Crystal, Symmetry, Case, observed, Functional, Result
19H-SiC, "P3m1, #156", uniaxial [0001] strain of +1.5%, "unstrained SiC (19H, P3m1): a = 3.08, c = 47.85 Å; unstrained SiC (α, P63mc): density = 3.18 g/cm³ (single crystal, whisker)", PBEsol, a-axis lattice constant 3.076 Å; c-axis lattice parameter 48.59 Å; crystal density 3.177 g cm⁻³; mean nearest-neighbour distance 1.889 Å; minimum first-shell coordination distance d_min of C 1.889 Å; distance from C to its farthest first-shell neighbor 1.916 Å
In₂AlGaO₆, "R3, #146", under biaxial strain of -1.2% in the (0001) plane, -, PBE, a-axis lattice constant 5.227 Å; c-axis lattice parameter 14.08 Å; crystal density 6.315 g cm⁻³; mean nearest-neighbour distance 1.985 Å; minimum first-shell coordination distance d_min of In 2.090 Å; distance from In to its farthest first-shell neighbor 2.296 Å
InScO₃, "P3m1, #156", -, -, PBEsol, a-axis lattice constant 3.371 Å; c-axis lattice parameter 5.949 Å; crystal density 5.892 g cm⁻³; mean nearest-neighbour distance 2.115 Å
olivine-type LiCdPO₄, -, uniaxial [100] strain of -1.5%, -, PBEsol, a-axis lattice constant 10.60 Å; cell length b 6.324 Å; c-axis lattice parameter 4.809 Å; crystal density 4.416 g cm⁻³; mean nearest-neighbour distance 1.726 Å; minimum first-shell coordination distance d_min of O 1.534 Å
Ca2VTaO6, P21/m, -, -, PBE+U, a-axis lattice constant 5.478 Å; cell length b 7.797 Å; c-axis lattice parameter 5.661 Å; β angle of the conventional unit cell 90.20 deg
Hf₂ZrSe₄Te₂, "C2/m, #12", under biaxial strain of +1.5% in the (100) plane, -, PBE+D3(BJ), a-axis lattice constant 14.25 Å; cell length b 3.826 Å; c-axis lattice parameter 9.138 Å; crystal density 7.090 g cm⁻³; mean nearest-neighbour distance 2.713 Å; minimum first-shell coordination distance d_min of Se 2.659 Å
Cs3Cd2CoF9, Amm2, -, -, PBE+U, a-axis lattice constant 13.32 Å; cell length b 6.369 Å; c-axis lattice parameter 6.367 Å
hcp Al, "P6₃/mmc, #194", -, "Al (phase not stated): density = 2.7 g/cm³ (4.2 K, 99.7% purity)", PBEsol, a-axis lattice constant 2.840 Å; c-axis lattice parameter 4.670 Å; crystal density 2.746 g cm⁻³; mean nearest-neighbour distance 2.840 Å; minimum first-shell coordination distance d_min of Al 2.840 Å; distance from Al to its farthest first-shell neighbor 2.853 Å